Calculated properties

When NO* on Si/Ti-terminated Ti5Si3(0001) (1.44 nm² cell) is calculated with optB88-vdW//rev-vdW-DF2 (remark: not checked against measurements; the program warned about an electronic state), the mean energy of adsorption per adsorbed species at 0.7 nm⁻² (more negative = stronger binding, zero = unbound) is -4.68 eV, the mean energy of adsorption per adsorbed species at 1.4 nm⁻² (more negative = stronger binding, zero = unbound) is -4.68 eV, the mean energy of adsorption per adsorbed species at 4.2 nm⁻² (more negative = stronger binding, zero = unbound) is -3.61 eV, the mean energy of adsorption per adsorbed species at 5.6 nm⁻² (more negative = stronger binding, zero = unbound) is -3.33 eV and the mean energy of adsorption per adsorbed species at 6.9 nm⁻² (more negative = stronger binding, zero = unbound) is -3.13 eV.

We ran hybrid DFT (HSE06) on a Si vacancy near the interface of HfO2 on Si(001) (3.0 Å into the Si from interface 2, the lower (001) face of Si against HfO2, at a site bonded to 4 Si, Fermi level at the VBM of Si, against Si) (remark: one site in one model; a broken-symmetry spin state; not checked against measurements) and found that its formation energy of the defect with charge q = 0 is 3.70 eV.